beta-Ga2O3 (010) (clean surface), surface Ga atom (bonded to 3 O, and to F of the adsorbate; 0.1 Å below the adsorbate-free surface's top heavy atom; one of 2 alike) beside reacted WF6 (split into F5W (on Ga and O) and F (on Ga)), surface concentration Γ = 0.73 nm⁻²; HSE06 ΔSCF on r2SCAN+rVV10 geometries (remark: its lab check passed, but had no case like this; the surface is metastable, as it has a lower form; its calibration, in a metal, may not carry over; other products may be lower); Ga 2p3/2 core ionization energy (relative to the vacuum level of the surface with no adsorbate, calibrated using one experimental peak): 1123.31 eV
bare GaN(10-10), surface Ga atom (bonded to 3 N, and to O of the adsorbate; level with the adsorbate-free surface's top heavy atom) beside intact adsorbed CoCp(CO)2, coverage 1.01 per nm²; r2SCAN ΔSCF on r2SCAN+rVV10 geometries (remark: its lab check passed, but had no case like this; its calibration, in a metal, may not carry over); Ga 2p3/2 core ionization energy (relative to the vacuum level of the surface with no adsorbate, calibrated using one experimental peak): 1122.06 eV
amorphous InGaZnO4 with 6.9 OH per nm², surface Ga atom (bonded to 4 O; 1.7 Å below the adsorbate-free surface's top heavy atom) beside the adsorbed product of the step O-In(acac)2* + H2O → O-In(OH)(acac)* + Hacac (earlier: In(acac)3 binds at O-H and loses acac as Hacac), coverage 0.86 per nm²; PBEsol ΔSCF on r2SCAN+rVV10 geometries (remark: its lab check passed, but had no case like this; one small patch, and a learned potential made the glass; the surface is metastable, as it has a lower form; its calibration, in a metal, may not carry over; the product may have lower forms); Ga 2p3/2 core ionization energy (relative to the vacuum level of the surface with no adsorbate, calibrated using one experimental peak): 1121.39 eV